First-principles data

crystal, case, method, remark, result
first intermediate in the cleavage of the Zr–O bond of the ZrO₂ cluster model Zr(OH)₃-OZr(OH)₃ by H₂PO₄⁻ in water, "3 further explicit waters, etchant at 1 mol/L, a path on which the metal first binds the new group; at this point: with the bond whole and a new group other than water on the metal", ωB97M-V/SMD//B3LYP-D4, -, Wiberg bond order between the central Zr and the leaving O 0.86; IAO partial charge of the central Zr 1.68 e; IAO partial charge of the leaving oxygen atom -0.84 e
gaseous BeF2, name: beryllium difluoride, ωB97M-V//ωB97X-D3(BJ), not checked against measurements; the ion is at best metastable, EA_adiab -0.09 eV; vertical electron detachment energy of the anion 0.49 eV